DFT results

AcMnSi (P4/nmm) | r2SCAN with spin-orbit coupling, self-consistent | magnetic anisotropy constant K (r²SCAN, self-consistent): 5.64 MJ/m³ | magnetocrystalline anisotropy energy per magnetic site in r2SCAN with self-consistent spin-orbit coupling: 2.596 meV
CsRuBr6 (R-3m) | r2SCAN with spin-orbit coupling, self-consistent | magnetic anisotropy constant K (r²SCAN, self-consistent): 1.61 MJ/m³ | magnetocrystalline anisotropy energy per magnetic site in r2SCAN with self-consistent spin-orbit coupling: 2.581 meV
Fe2NiIrAl (I4mm) | r2SCAN with spin-orbit coupling, self-consistent | magnetic anisotropy constant K (r²SCAN, self-consistent): 2.09 MJ/m³ | magnetocrystalline anisotropy energy per magnetic site in r2SCAN with self-consistent spin-orbit coupling: 0.271 meV
Ta2MnFe (P4/mmm) | r2SCAN with spin-orbit coupling, self-consistent | magnetic anisotropy constant K (r²SCAN, self-consistent): 4.53 MJ/m³ | magnetocrystalline anisotropy energy per magnetic site in r2SCAN with self-consistent spin-orbit coupling: 1.606 meV
KOsO3 (P63/mmc) | r2SCAN with spin-orbit coupling, self-consistent | magnetic anisotropy constant K (r²SCAN, self-consistent): -12.45 MJ/m³ | magnetocrystalline anisotropy energy per magnetic site in r2SCAN with self-consistent spin-orbit coupling: -5.177 meV
elpasolite Cs2KCrF6 | the calculation of magnetocrystalline anisotropy (cubic symmetry alone, to second order) | magnetic anisotropy constant K (r²SCAN, self-consistent): 0.00 MJ/m³ | magnetocrystalline anisotropy energy per magnetic site in r2SCAN with self-consistent spin-orbit coupling: 0.000 meV
KBiFe2O5 (P4/mmm) | r2SCAN with spin-orbit coupling, self-consistent | magnetic anisotropy constant K (r²SCAN, self-consistent): -1.58 MJ/m³ | magnetocrystalline anisotropy energy per magnetic site in r2SCAN with self-consistent spin-orbit coupling: -0.579 meV
HfMnSi (Pnma) | r2SCAN with spin-orbit coupling, self-consistent | magnetic anisotropy constant K (r²SCAN, self-consistent): 1.47 MJ/m³ | magnetocrystalline anisotropy energy per magnetic site in r2SCAN with self-consistent spin-orbit coupling: 0.429 meV